Calculated properties

Formula; Theory; Remark; Result; experiment
trigonal ZrTe2(0001)/orthorhombic TlF(001) stack; r2SCAN+rVV10 with HSE06 band edges; this method failed a lab check: a barrier's change between two metals on one substrate; "electron barrier 2.31 eV; hole barrier 1.19 eV"; -
hexagonal HfB2(10-11)/orthorhombic BaTiO3(100) stack; r2SCAN+rVV10 with HSE06 band edges; this method failed a lab check: a barrier's change between two metals on one substrate; "electron barrier 0.460 eV; hole barrier 3.06 eV"; -
cubic TaN(100)/cubic BN(110) stack; r2SCAN+rVV10 with HSE06 band edges; this method failed a lab check: a barrier's change between two metals on one substrate; "electron barrier 3.42 eV; hole barrier 2.38 eV"; -
cubic TiW(110) [bcc (110)]/orthorhombic Rb2PtS2(011) stack; r2SCAN+rVV10 with HSE06 band edges; this method failed a lab check: a barrier's change between two metals on one substrate; "electron barrier 0.830 eV; hole barrier 1.58 eV"; -
fcc Au(111)/orthorhombic Ag3PSe4(010) stack; r2SCAN+rVV10 with HSE06 band edges; this method failed a lab check: a barrier's change between two metals on one substrate; "electron barrier 0.506 eV; hole barrier 0.822 eV"; -
fcc Au(111)/trigonal SrMg2As2(0001) stack; r2SCAN+rVV10 with HSE06 band edges; this method failed a lab check: a barrier's change between two metals on one substrate; "electron barrier 1.03 eV; hole barrier 0.831 eV"; -
α-Ta(110)/tetragonal Ga2Te5(100) stack; r2SCAN+rVV10 with HSE06 band edges; this method failed a lab check: a barrier's change between two metals on one substrate; "electron barrier 1.10 eV; hole barrier 0.394 eV"; -
Fm-3m Ag(110) on F-43m InSb(110), fit 2; r2SCAN+rVV10 with HSE06 band edges; this method failed a lab check: a barrier's change between two metals on one substrate; "electron barrier -0.0982 eV; hole barrier 0.187 eV"; Ag on InSb: Schottky barrier for electrons = 0.18 eV
Pd(111)/HfO2(−111) (baddeleyite type) interface; r2SCAN+rVV10 with HSE06 band edges; -; electron barrier 2.63 eV; -
MoSi2–InAs(001) interface; r2SCAN with HSE06 band edges; "this method failed a lab check: a barrier's change between two contacts on one III–V crystal; this method failed a lab check: a barrier's change between two nitrides or other such compounds on Si or Ge"; "electron barrier -0.262 eV; hole barrier 0.512 eV"; -
fcc Ni(100)/tetragonal BiOF(001) stack; r2SCAN+rVV10 with HSE06 band edges; this method failed a lab check: a barrier's change between two metals on one substrate; "electron barrier 0.898 eV; hole barrier 3.30 eV"; -
Cu(001)/HfO2(210) (polar orthorhombic hafnia type) interface; r2SCAN+rVV10 with HSE06 band edges; -; electron barrier 2.69 eV; -
tetragonal TiAl3(001)/rhombohedral KSmS2(10-14) stack; r2SCAN+rVV10 with HSE06 band edges; "this method failed a lab check: a barrier's change between two metals on one substrate; 4f levels left out"; "electron barrier 0.684 eV; hole barrier 2.41 eV"; -
single-layer HfSe2 contacted by Sb(0001); r2SCAN+rVV10 with HSE06 band edges; this method failed a lab check: a barrier's change between two contacts, against spectra; "electron barrier 0.209 eV; hole barrier 0.927 eV"; -
rhombohedral PdCoO2(0001)/perovskite LaRhO3(110) stack; r2SCAN+rVV10 with HSE06 band edges; this method failed a lab check: a barrier's change between two metals on one substrate; "electron barrier 0.792 eV; hole barrier 1.35 eV"; -
hexagonal Pd2Si(11-21)/rhombohedral Ba3W2O9(11-20) stack; r2SCAN+rVV10 with HSE06 band edges; this method failed a lab check: a barrier's change between two metals on one substrate; "electron barrier 1.99 eV; hole barrier 2.93 eV"; -
HfSi2 on SiGe(110); r2SCAN with HSE06 band edges; -; "electron barrier 0.589 eV; hole barrier 0.445 eV"; -
Im-3m Ta(110) on P-4m2 Si3Ge(112) [diamond structure (110)]; r2SCAN+rVV10 with HSE06 band edges; this method failed a lab check: a barrier's change between two metals on one substrate; "electron barrier 0.401 eV; hole barrier 0.424 eV"; -
hexagonal Re(10-10)/cubic GaN(100) stack; r2SCAN+rVV10 with HSE06 band edges; this method failed a lab check: a barrier's change between two metals on one substrate; "electron barrier 0.795 eV; hole barrier 2.21 eV"; Re on GaN: Schottky barrier for electrons = 1.06 eV (n-type, chemically cleaned, air-exposed, C-V)
hexagonal Mo2GaC(0001)/cubic Ge(111) stack; r2SCAN+rVV10 with HSE06 band edges; this method failed a lab check: a barrier's change between two metals on one substrate; "electron barrier 0.655 eV; hole barrier 0.0156 eV"; -
α-Al(100)/tetragonal InPS4(100) stack; r2SCAN+rVV10 with HSE06 band edges; this method failed a lab check: a barrier's change between two metals on one substrate; "electron barrier 1.43 eV; hole barrier 2.04 eV"; -
hexagonal Ru(10-10)/monoclinic MgMoO4(110) stack; r2SCAN+rVV10 with HSE06 band edges; this method failed a lab check: a barrier's change between two metals on one substrate; "electron barrier 1.12 eV; hole barrier 3.99 eV"; -
Co(0001)/scheelite-structured PbWO4(101) interface; r2SCAN+rVV10 with HSE06 band edges; -; electron barrier 1.92 eV; -
Ni(111)/SiO2(100) (rutile type) interface; r2SCAN+rVV10 with HSE06 band edges; -; electron barrier 3.61 eV; Ni on SiO2 (amorphous): Schottky barrier for electrons = 3.7 eV (film, zero oxide field, internal photoemission)